Calculated properties

## tetragonal MgHf (P4/nmm, #129)
DFT (r2SCAN) results
formation energy per atom: 0.0 eV atom⁻¹

## rhombohedral AgMnSe2 (R3m, #160)
DFT (r2SCAN) results
formation energy per atom: -0.5 eV atom⁻¹